When the (11-20) facet of AlInSb2 (R3m) (4.5 Å slab) is calculated with HSE06@PBE, the calculated band gap Eg is 1.8 eV. When As3BGaIn4P3 (Cm) is calculated with DFT-LDA, the calculated band gap Eg is 0.2 eV. Measurements on bulk Ga2S3 (Cc) find a band gap of 3.2 eV. We ran r2SCAN meta-GGA on the (100) surface of Ga2S3 (Imm2) (12.6 Å film) and found that its calculated band gap Eg is 2.3 eV. Measurements on bulk AlN (2H, P63mc) find a band gap of 6.2 eV (300 K). We ran HSE06@PBE on the (10-10) facet of 2H-AlN (8.1 Å slab) and found that its calculated band gap Eg is 3.8 eV. In the lab, bulk HfS2 (P-3m1) shows a band gap of 1.96 eV. When a 2D slab of 1T-HfS2 (1L nanosheet) is calculated with HSE06@PBE, the calculated band gap Eg is 2.1 eV. We ran DFT-LDA on the (001) facet of O3PbS (Pnma) (10.2 Å slab) and found that its calculated band gap Eg is 3.2 eV. When the (11-20) surface of InAlPAs (R3m) (4.1 Å film) is calculated with HSE06@PBE, the calculated band gap Eg is 2.6 eV. When a thin (0001)-oriented layer of Co (around 8 Å in thickness) is calculated with DFT (PBE), the calculated band gap Eg is 0.0 eV.